crystal, system, theory, remark, result
"Ru(dmpd)2-dosed a-HfO2, 6.7 OH/nm², i.e. O-H* + Ru(dmpd)2 → O-Ru(dmpd)* + Hdmpd", "reaction Ru(dmpd)* + H2 → RuH(dmpd)* + H* (with that H on an atom that held the fragment), 1.19 nm² supercell, gas pressure 10 Pa", transition-state theory on rev-vdW-DF2//r2SCAN+rVV10, not checked against measurements; one patch of a glass that a learned potential made; the precursor's own reaction is doubtful, log10[k(250 °C)/s⁻¹] for the adsorbed precursor state reacting 4.4
bare TiN(100) surface, "reaction [C2H3O2]* + MoF6 → F* + [C2H3O2]MoF5* at a full inhibitor layer of acetic acid (bound by AcOH → C2H3O2* + ½ H2; 5.6 per nm²), 1.78 nm² supercell, gas pressure 10 Pa", transition-state theory on r2SCAN+rVV10, "not checked against measurements; each molecule is taken to wait as the bound ion; from a constrained structure, not a true saddle; the adsorbed precursor is ionized, so this holds only at about one per cell; with estimated vibrations", log10 of the pre-exponential factor for the reaction from the adsorbed state in s⁻¹ at 400 °C 10.8; log10[k(400 °C)/s⁻¹] for the adsorbed precursor state reacting 6.5